Computed values

wurtzite GaN [P6$_3$mc, no. 186], interstitial Mo, total magnetic moment 3 μB for q = +3 and 2 μB for q = +2
functional: DD-r2SCAN
remark: such values missed their lab check
reorganisation energy λ for q = +3, starting at the q = +2 equilibrium geometry: 0.76 eV
Huang–Rhys S of the final charge state +3 after a vertical transition at the geometry of charge state +2: 21
effective phonon frequency ħΩ for charge state +3 in the +3/+2 configuration coordinate diagram: 32 meV
reorganisation energy λ for q = +2, starting at the q = +3 equilibrium geometry: 0.73 eV
Huang–Rhys S of the final charge state +2 after a vertical transition at the geometry of charge state +3: 20
effective phonon frequency ħΩ for charge state +2 in the +3/+2 configuration coordinate diagram: 32 meV

polar orthorhombic ZrO$_2$ (space group 29) with a cation-site C fraction of 3.12%, 0 GPa, one Zr$_{31}$CO$_{64}$ quasirandom supercell, spatially uniform +P to −P switching, tetragonal pathway
functional: r2SCAN+rVV10
average anion displacement relative to the cations: 0.547 Å
mean effective charge of an anion over its switching displacement: -1.98 e

the reaction Ti(N(CH3)2)2Cl* → Ti(N(CH3)2)Cl* + N(CH3)2* on Si-terminated C49-TiSi2(021) (axes a < c < b)
functional: rev-vdW-DF2
remark: this method puts whole depositions too far uphill
ΔE$_{rxn}$ (species adsorbed separately): -0.55 eV

PhSH adsorbed on bare α-MoO3(010), intact molecule, surface coverage 0.77 nm^-2
functional: r2SCAN+rVV10
remark: the gap nearly closes, so it's sensitive to the cell and method
Bader charge on the adsorbate (net, positive for electron loss): 0.24 e
change in vacuum level on adsorption: -0.58 eV